* Cu2O3 (R-3c): r²SCAN minimum copper–oxygen bond distance d_min 1.94 Å
* BaCl5Pt (C2/c, monoclinic): r2SCAN+rVV10 minimum platinum–chlorine bond distance d_min 2.32 Å, minimum barium–chlorine bond distance d_min 3.12 Å
* IrV3O9 (C2/c): r²SCAN minimum vanadium–oxygen bond distance d_min 1.67 Å, minimum iridium–oxygen bond distance d_min 1.97 Å
* Ti2IBr3 (Pmn21): r2SCAN+U+rVV10 minimum titanium–bromine bond distance d_min 2.71 Å, minimum titanium–iodine bond distance d_min 2.90 Å
* GdFeO3-type BiMnO3: r²SCAN minimum manganese–oxygen bond distance d_min 2.01 Å, minimum bismuth–oxygen bond distance d_min 2.31 Å
* N8Sc5Ti3 (R-3m, rhombohedral): r²SCAN minimum titanium–nitrogen bond distance d_min 2.15 Å, minimum scandium–nitrogen bond distance d_min 2.19 Å
* C21H14NOP (P2_1, monoclinic): r2SCAN+rVV10 minimum carbon–hydrogen bond distance d_min 1.08 Å, minimum carbon–nitrogen bond distance d_min 1.16 Å, NN C–C separation 1.35 Å, minimum phosphorus–oxygen bond distance d_min 1.49 Å
* triclinic CaO5Si2: r²SCAN minimum silicon–oxygen bond distance d_min 1.60 Å, minimum calcium–oxygen bond distance d_min 2.30 Å
* O6Pb2TiZr (P4mm, tetragonal): r²SCAN minimum titanium–oxygen bond distance d_min 1.74 Å, minimum zirconium–oxygen bond distance d_min 1.97 Å, minimum lead–oxygen bond distance d_min 2.52 Å
* GePdTe4 (P2/m, monoclinic): r2SCAN+rVV10 minimum palladium–tellurium bond distance d_min 2.72 Å, minimum germanium–tellurium bond distance d_min 2.84 Å
* CaNb2O4 (Pbcm, orthorhombic): r²SCAN minimum niobium–oxygen bond distance d_min 2.11 Å, minimum calcium–oxygen bond distance d_min 2.27 Å
* C3N2Zr8 (C2/m, monoclinic): r²SCAN minimum zirconium–nitrogen bond distance d_min 2.25 Å, minimum zirconium–carbon bond distance d_min 2.27 Å
* O5SiY2 (P2_1/c, monoclinic): r²SCAN minimum silicon–oxygen bond distance d_min 1.59 Å, minimum yttrium–oxygen bond distance d_min 2.23 Å
* F4Ge (I4/mmm, tetragonal): r2SCAN+rVV10 minimum germanium–fluorine bond distance d_min 1.70 Å
* Br6Li2Pd (P-31m, trigonal): r2SCAN+rVV10 minimum palladium–bromine bond distance d_min 2.49 Å, minimum lithium–bromine bond distance d_min 2.66 Å
* hollandite-type Cr4KO8: r2SCAN+U minimum chromium–oxygen bond distance d_min 1.87 Å, minimum potassium–oxygen bond distance d_min 2.89 Å